Calculations on Ag₄InGaB₂S₈ (C2) with MACE-MPA-0 (machine-learned potential) yield a lowest optical phonon at the zone centre (negative if imaginary) of 41.18 cm⁻¹.
With PET-OMat-S (machine-learned potential), we obtain for YAg₂Zn (C2/c) a lowest optical phonon at the zone centre (negative if imaginary) of 35.67 cm⁻¹.
Calculations on Cd₂HgSSe₂ (P-3m1) with PET-OMAD-S (machine-learned potential) yield a lowest optical phonon at the zone centre (negative if imaginary) of -36.94 cm⁻¹.
Calculations on Cu₇In (Fm-3m) with PET-OMAD-S (machine-learned potential) yield a lowest optical phonon at the zone centre (negative if imaginary) of 81.74 cm⁻¹.
Calculations on ZrPd5In (P4/mmm) with SG4 yield a lowest optical phonon at the zone centre (negative if imaginary) of 106.8 cm⁻¹.
Calculations on MgLaNO (Pca21) with PBEsol yield a lowest optical phonon at the zone centre (negative if imaginary) of 99.17 cm⁻¹.
With HSE06, we obtain for Sr2Pd4ZnGe3 (P-4m2) a lowest optical phonon at the zone centre (negative if imaginary) of 51.06 cm⁻¹.
Calculations on Sc3TiSn2N2 (P3m1) with HSE06 yield a lowest optical phonon at the zone centre (negative if imaginary) of 66.50 cm⁻¹.
With MACE-MPA-0 (machine-learned potential), we obtain for BiAlPAs (Pmm2) a lowest optical phonon at the zone centre (negative if imaginary) of -32.20 cm⁻¹.
Calculations on C₁₈H₁₅IF₃NO (P1) with rVV10 (remark: doubtful: the cell isn't fully relaxed) yield a lowest optical phonon at the zone centre (negative if imaginary) of 38.01 cm⁻¹.
Calculations on Fe₄CoMn₄ (I4/mmm) with SevenNet-l3i5 (machine-learned potential) yield a lowest optical phonon at the zone centre (negative if imaginary) of 145.9 cm⁻¹.
With PBEsol0+SOC, we obtain for ScAsO3 (R3m) a lowest optical phonon at the zone centre (negative if imaginary) of 182.7 cm⁻¹.
With MACE-MPA-0 (machine-learned potential), we obtain for Li₅CuO₂Te (P4/mmm) a lowest optical phonon at the zone centre (negative if imaginary) of 108.3 cm⁻¹.
With PET-MAD-S 1.6 (machine-learned potential), we obtain for MgZn3SeTe3 (P3m1) a lowest optical phonon at the zone centre (negative if imaginary) of 32.05 cm⁻¹.
With PBEsol, we obtain for Sn₄P₅ (C2/m) a lowest optical phonon at the zone centre (negative if imaginary) of 52.80 cm⁻¹.
With PET-OMat-S (machine-learned potential), we obtain for HfSiC₂ (P6₃mc) a lowest optical phonon at the zone centre (negative if imaginary) of 41.69 cm⁻¹.
Calculations on CoPdNi4 (C2/m) with r2SCAN yield a lowest optical phonon at the zone centre (negative if imaginary) of 123.4 cm⁻¹.
Calculations on UBi₂O₆ (P-3m1) with r2SCAN yield a lowest optical phonon at the zone centre (negative if imaginary) of 62.63 cm⁻¹, a mean electronic relative permittivity of 7.034, a long-wavelength refractive index (mean over directions) of 2.652 and a birefringence (extraordinary less ordinary index) of -0.036.
Calculations on LiCaBN2 (I-4m2) with AM05+U yield a lowest optical phonon at the zone centre (negative if imaginary) of 114.9 cm⁻¹, a mean electronic relative permittivity of 3.146, a long-wavelength refractive index (mean over directions) of 1.774 and a birefringence (extraordinary less ordinary index) of 0.199.
Calculations on In₆Se₃S₂ (R-3m) with PET-OMat-S (machine-learned potential) yield a lowest optical phonon at the zone centre (negative if imaginary) of 22.74 cm⁻¹.
Calculations on PbN₃Br (P2₁/m) with PET-OMAD-S (machine-learned potential) yield a lowest optical phonon at the zone centre (negative if imaginary) of 21.93 cm⁻¹.
Calculations on CaYAu₂Sn₂ (P-3m1) with HSE06 yield a lowest optical phonon at the zone centre (negative if imaginary) of -70.77 cm⁻¹.
With PET-OMat-S (machine-learned potential), we obtain for CdMgSeTe (Pmn2₁) a lowest optical phonon at the zone centre (negative if imaginary) of 34.57 cm⁻¹.
Calculations on Ba₂LuGaAu₂Te₆ (C2/m) with PBEsol yield a lowest optical phonon at the zone centre (negative if imaginary) of 30.32 cm⁻¹.